formula & space group & functional & logarithmic volume derivative of the magnetic moment & bulk modulus of elasticity [GPa] \\
\hline
tetragonal VPd$_6$Zn & P4/mmm & DFT-r2SCAN & 3.36 & 179 \\